Task: estimate the PBEsol result for BaEu2Cu6Al3 (space group C2/m).
Answer: density of states within about 0.4 eV of the Fermi energy 1.462 states/eV per atom, spin polarisation near the Fermi level 65.76 %, maximum zone-centre vibrational frequency of the computational cell 334.0 cm^-1, maximum atom-resolved spin moment 6.753 μB and mixing enthalpy with respect to R-3m BaCu2Al and R-3m EuCu2Al 20.22 meV/atom

Task: estimate the r2SCAN-L result for PtHfSr (space group P4/nmm).
Answer: density of states within about 0.4 eV of the Fermi energy 0.905 states/eV per atom